Q: What does r2SCAN-D4/SMD//B3LYP-D4 give for the aqueous cleavage of the Si-H bond of SiH2(SiH3)-H (a cluster model of silicon) by acid hydrolysis with H3O⁺ (3 further explicit waters, etchant at 1 mol/L, direct path with no adduct) (remark: this method missed its lab check; a structure keeps a stray imaginary mode; probably too high, as the hydronium must stay beside the bond)?
A: The Gibbs energy of the product complex relative to the separated reactants (25 °C) is -5.6 kJ/mol.

Task: estimate the ωB97X-D3(BJ) result for the reactant complex of the gas-phase protolysis GaF3 + PH3 → Ga(PH2)F2 + HF (singlet).
Answer: Ga-F distance (bond that the reaction breaks) 1.76 Å, Ga-F Mayer bond order (bond that the reaction breaks) 0.96, H-P distance (bond that the reaction breaks) 1.41 Å, H-P Mayer bond order (bond that the reaction breaks) 0.96, Ga-P distance (bond that the reaction forms) 2.46 Å and Ga-P Mayer bond order (bond that the reaction forms) 0.52